{"compound": "β-ZrF4(100) with one added ZrF4 unit", "system": "reaction Zr(py)* + pyridine(g) → Zr(py)2* (py = pyridine) at the added Zr atom (originally bonded to 6 F), 1.54 nm² cell", "method": "HSE06-D3(BJ)//r2SCAN+rVV10", "remark": "not checked against measurements; a state may be metastable; crowded by its periodic images", "reaction energy of the ligand's uptake [eV]": -1.32}
{"compound": "bare (010) surface of β-Ga2O3", "system": "reaction Ga(Me2amd)* + H(Me2amd)(g) → Ga(Me2amd)2* + H* (on O) (Me2amd = N,N'-dimethylacetamidinate) at a top Ga atom (originally bonded to 3 O), cell area 1.37 nm²", "method": "RPBE//r2SCAN+rVV10", "remark": "not checked against measurements; a state may be metastable; the surface is metastable, as it has a lower form", "reaction energy of the ligand's uptake [eV]": -1.40}